* Y4SiSbSe2 (P2/m): r2SCAN+rVV10 stiffness coefficient c11 131 GPa, stiffness coefficient c12 37.6 GPa, stiffness coefficient c13 48.3 GPa, stiffness coefficient c22 134 GPa, stiffness coefficient c23 50.9 GPa, stiffness coefficient c33 122 GPa
* LiBa3Pu2O9 (Cm): r2SCAN shifted to the HSE06 gap computed absorption onset energy minus bandgap 0.26 eV, photon energy hν at the 10 per micron onset of direct absorption 4.34 eV, direct optical absorption coefficient α at λ = 589 nm 0.00 per μm, η_max of an ideal 0.5 μm thick solar cell (direct transitions only) 5.7 %
* BiAuO3 (Pnma): r2SCAN+rVV10 b-axis electron effective mass 0.87 m_0, electron effective mass along c 1.2 m_0, effective electron mass in the a direction 5.7 m_0
* LaMgAg4Al2 (R-3m): r2SCAN principal component of the electric field gradient at the lanthanum site -1.40 ×10²¹ V/m², lanthanum electric field gradient (EFG) asymmetry parameter 0.00, magnitude of the La quadrupole coupling constant 6.98 MHz, maximum lanthanum nuclear quadrupole resonance (NQR) frequency 1.50 MHz, principal component of the electric field gradient at the magnesium site 0.26 ×10²¹ V/m², magnesium electric field gradient (EFG) asymmetry parameter 0.00
* Rb3Ac3NpS8 (R-3m): r2SCAN+rVV10 electron eff. mass (ab plane) 3.2 m_0
* TiNi4Ir (C2/m): r2SCAN (remark: metallic, and in good metals electrons carry most of the heat) Pugh's ductility index (B/G) 2.51, P-wave velocity V_P 5.66 km/s, speed of sound (transverse waves) 2.89 km/s, average speed of sound 3.24 km/s, T_D 423 K, glass limit of κ_lat 1.2 W m⁻¹ K⁻¹
* Cr3GaC (Cmcm): r2SCAN Drude plasma energy ħΩ_p 2.55 eV, root-mean-square Fermi velocity 2.30 ×10⁵ m/s, figure of merit ρ_0λ 18.4 ×10⁻¹⁶ Ω m², ħω_p,min 1.53 eV, ω_p,max 3.23 eV, ρλ product along the best axis 12.4 ×10⁻¹⁶ Ω m²
* KIn2CrF6 (Pnnm): r2SCAN+U hole eff. mass (a direction) 2.2 m_0, c-axis hole effective mass 4.2 m_0, hole mass along the b-axis 4.4 m_0
* K3NdSi2O7 (P63/mcm): r2SCAN n-type DOS effective mass 0.59 m_0, N_C (300 K) 1.1e+19 cm⁻³, energy difference between the first and second conduction bands 0.48 eV, hole mass 2.5 m_0, hole DOS effective mass 2.9 m_0, hole effective density of states (Nv) at room temperature 1.2e+20 cm⁻³
* Sr2Fe(CN)2 (Ibam): r2SCAN effective electron mass in the a direction 0.98 m_0, electron effective mass along c 4.3 m_0, b-axis electron effective mass 6.2 m_0
* CoNi8Ir2 (C2/m): r2SCAN cobalt 3d occupation number per atom 7.7, cobalt 3d band centre (filled states only, Fermi level at zero) -2.93 eV, nickel 3d occupation number per atom 8.8, nickel 3d band centre (filled states only, Fermi level at zero) -2.34 eV, iridium 5d occupation number per atom 8.0, iridium 5d band centre (filled states only, Fermi level at zero) -3.70 eV
* CrIr (Pmma): r2SCAN computed band gap in the presence of spin-orbit coupling 0.00 eV